Simulation summary

compound & symmetry & system & method & remark & result \\
\hline
monoclinic Mg₄BeGa₆Al₄Te₂₀ & C2 & - & HSE & - & computed band gap 2.31 eV \\
La3SnN & R-3m & - & r²SCAN & - & shear modulus 34 GPa; Young's modulus 86 GPa \\
trigonal RbSrCaNF₂ & P3m1 & - & HSE & - & computed least direct gap 2.30 eV; computed band gap with spin-orbit coupling 2.24 eV \\
AlTa2CS2 & P63/mmc & - & r2SCAN+rVV10 & - & volume 14.0 Å³/atom \\
tetragonal Ca₂YAgTe₄ & I4/mmm & - & r2SCAN+rVV10 & - & computed band gap 0.72 eV \\
monoclinic MnCr₃O₆ (001) & P2₁ & - & the study of adsorption in HSE06+D4 (starting from r2SCAN's structures) & - & adsorption energy of H by HSE06+D4 -0.40 eV \\
monoclinic In₂W₂O₇ & P2₁/c & - & r2SCAN+U+rVV10 & - & volume 14.9 Å³/atom \\
triclinic Y₆CdTcSi₈O₂₈ & P1 & - & r²SCAN & the magnetic order is undecided & largest atomic moment 1.71 μB; magnetisation 0.06 T; lead of parallel spins over the best other order 0.0 meV per magnetic atom \\
tetragonal Mg₁₁Zn₄CrS₁₆ & I4/mmm & Hᵢ defect & r²SCAN & - & binding energy of one added H atom -0.76 eV; volume that one added H atom takes up 55.9 Å³; change of the cell's net moment with one H atom added -0.69 μB \\
tetragonal SnGe₂S₅ & I4₁md & - & r2SCAN+rVV10 & - & volume 24.6 Å³/atom \\
tetragonal MgCdTe₂ & I4̄2d & Sb_Te defect & r2SCAN+rVV10, against HSE06's band edges & - & defect's donor level, below the conduction-band bottom 2.23 eV; defect's acceptor level, above the valence-band top 0.80 eV; defect's deepest level, from the nearer band edge 0.80 eV; peak energy of the acceptor's emission 1.35 eV; defect's classical barrier to capture 1.51 eV \\
trigonal Na₂Ag₃MgTe₄ (022̄1) & P3̄m1 & - & r²SCAN & - & surface energy 0.24 J/m2 \\
cubic Mo₃Sb & Pm3̄n & - & r²SCAN & - & bulk modulus 235 GPa \\
orthorhombic Li₄ZnTeO₆ & Fddd & - & HSE & - & computed least direct gap 4.40 eV; density 4.79 g/cm³; energy above competing phases 10 meV/atom \\
tetragonal MgHg₄S₅ & I4̄ & - & r2SCAN+rVV10 & - & binding energy of a hydrogen-like donor 4.0 meV; orbital radius of a hydrogen-like donor 105.6 Å; static permittivity that screens a point charge 17.0 \\
Ag2GaO3 & P63/mcm & - & r²SCAN & - & density 7.26 g/cm³; energy above competing phases 47 meV/atom; cohesive energy 3.80 eV/atom \\